Calculations on HfZrMnSi4 (Cmcm) with PBE yield a maximum atom-resolved spin moment of 2.000 μB.
Calculations on SnZnO₂ (P4mm) with PBE+D3(BJ) yield a formation energy per atom of -1.13 eV/atom.
With PBEsol, we obtain for Al₂InYO₆ (P3̄m1) a minimum optical phonon frequency ω_min at the Γ point (imaginary modes negative) of 99.65 1/cm, a mean clamped-ion dielectric constant of 3.942, a directionally averaged long-wavelength refractive index of 1.985 and an extraordinary minus ordinary refractive index of -0.052.
With MACE-MPA-0 (machine-learned potential), we obtain for delta-niobium mononitride a formation energy per atom of -0.93 eV/atom. Experimentally, NbN (phase not stated) has a formation enthalpy of -56.2 kcal/mol, or -1.22 eV/atom (298 K).
Calculations on Pb₂GeSiO₈ (C2/m) (in the Sn₂GeSiO₈ lattice) with PBEsol (remark: doubtful: a control may not isolate what it is meant to, or may not be quite as described) yield a theoretical lowest direct band-gap energy E_dir of 1.013 eV.
With SevenNet-l3i5 (machine-learned potential), we obtain for PtPd2 (Cmcm) an energy per atom referenced to the I4/mmm atomic arrangement of -4.428 meV atom⁻¹.
With LDA, we obtain for zinc silicon nitride (R3̄m) a bulk modulus B of 264 GPa.
Calculations on rutile-type nickel(II) fluoride (+0.8% [110] uniaxial strain) with PBEsol yield a maximum atom-resolved spin moment of 1.614 μB, a strain-induced change in total energy of 0.296 meV atom⁻¹ and a uniaxial stress (tension positive) of 1.450 GPa. Measurements on unstrained NiF2 (tetragonal, P42/mnm) find an ordered moment of 2 μB (for Ni, 23 K).
With PBE, we obtain for AlIn₆N₇ (C2/m) a mean distance between the indium site and the 6 closest atoms of 2.342 Å.
Calculations on AuPd (P63/mmc) with PBEsol yield a formation energy per atom of 0.41 eV/atom.
With r2SCAN, we obtain for GaIn₂As₂Sb (P3̄m1) (-2.4% biaxial strain parallel to (0001), zero out-of-plane strain) (remark: doubtful) a strain-induced change in total energy of 13.53 meV atom⁻¹.
With PET-OMat-S (machine-learned potential), we obtain for Co₄FeCrGe₂ (R3̄m) (under biaxial strain of -2% in the (0001) plane) a strain-induced change in total energy of 11.98 meV atom⁻¹ and an average in-plane stress (tensile positive) of -8.297 GPa.
Calculations on Al₃Cu (Pm3̄m) with PBE yield a density ρ of 3.939 g/cm³, an average nearest-neighbor distance ⟨d_NN⟩ of 2.782 Å, a cell parameter a of 3.934 Å and a shortest Cu nearest-neighbor distance of 2.782 Å.
With PBEsol, we obtain for HfTiSi4 (P2/c) a cell parameter a of 4.843 Å, a b of 8.688 Å, a lattice parameter c of 4.840 Å, a density ρ of 6.329 g/cm³, an average nearest-neighbor distance ⟨d_NN⟩ of 2.555 Å and a conventional-cell β of 119.2 °.
With LDA, we obtain for Ta3VC4 (C2/m) (R-3m order) a density of states within about 0.4 eV of the Fermi energy of 0.382 states/eV per atom.
With revPBE, we obtain for VMnP₂ (P3̄m1) a magnetic moment per atom of 0.43 μ_B/atom.